Calculated properties

Within PET-MAD-S 1.6 (machine-learned potential), W3MoO12 (Amm2) (-2% uniaxial strain along [100]) is found to have a volume of 13.9 Å³/atom.

SrK₂H₂Br₂ (P4/mmm) (under 2 GPa) was studied in DFT-LDA, where its theoretical band gap equals 2.50 eV.

Within SCAN, CdMgSe₂ (R3m) is found to have a theoretical smallest direct gap of 1.702 eV.

Within DFT (PBE), InGa2AlO6 (Cm) (+1.5% shear strain between [001] and [010]) is found to have a mean electron effective mass of 0.25 m_e.